compound & symmetry & theory & mean distance from Si to its 4 nearest neighbours [Å] & mean distance from Ge to its 4 nearest neighbours [Å] \\
\hline
Ga8Si3GeO4 & C2 & r²SCAN & 2.367 & 2.396 \\
ordered Ag$_2$Si$_{0.5}$Ge$_{0.5}$S$_3$ & P2$_1$ & r²SCAN & 2.141 & 2.228 \\